ScPtGe (space group Pnma), (210) surface
functional: r²SCAN
surface energy: 1.5 J/m2

BiOTh (space group P4/nmm)
functional: r2SCAN+rVV10
net magnetic moment: 0.0 μB/atom

Heusler Co₂NbSn
functional: r²SCAN
largest atomic moment: 1.45 μB
magnetisation: 0.60 T
size of the spin polarisation at Fermi level: 93 %
lead of parallel spins over the best other order: 85 meV per magnetic atom
experiment: saturation moment per atom = 0.13 μB (L2_1)

Ta4CN3 (space group P63/mmc)
functional: r²SCAN
formation energy: -1.1 eV/atom

Th2Ta4Al7 (space group R-3m)
functional: r²SCAN
bulk modulus: 118 GPa

CdCeF₆ (space group R-3)
functional: HSE
calculated band gap: 4.8 eV

Cs2Ba4CuZn4Si29 (space group I-4)
functional: r²SCAN
bulk modulus: 73 GPa

Cs₂O₁₂Te₃Zr (space group P4₃32)
functional: r²SCAN
calculated band gap: 2.1 eV

copper thiophosphate (Cu₃PS₄) (space group Pmn2₁), gap: HSE06, wavelength: 589, thickness: 500
functional: an independent-particle absorption spectrum (r2SCAN, shifted to HSE06's gap)
calculated height of the onset of absorption above the band gap: 0.17 eV
refractive index at 589 nm: 3.06
birefringence at 589 nm: 0.037

Cs₄PtSn₉ (space group P4/nmm)
functional: r2SCAN+rVV10
volume: 43 Å³/atom

Ru₃Th (space group P6₃/mmc)
functional: r²SCAN
remark: the magnetic order is undecided
largest atomic moment: 0.18 μB
magnetisation: 0.10 T
size of the spin polarisation at Fermi level: 10 %
lead of parallel spins over the best other order: 1 meV per magnetic atom

(02-21) delta-Al₃Ni₂ surface, NM calculation
functional: r²SCAN
work function: 4.2 eV

Al₂PbPd₂Ru (space group P4/mmm)
functional: r²SCAN
density: 9.97 g/cm³
energy above competing phases: 82 meV/atom
cohesive energy: 4.70 eV/atom
states at Fermi level: 0.28 per eV per atom

Ni₅Sn₁₂ (space group P4/mmm)
functional: r²SCAN
bulk modulus: 84 GPa

Al₄Co₂FeMn (space group R-3m)
functional: r²SCAN
net magnetic moment: 0.0 μB/atom

Mg₈MoSb₁₅Sn₇Te (space group P1)
functional: r2SCANh
density: 4.67 g/cm³
energy above competing phases: 109 meV/atom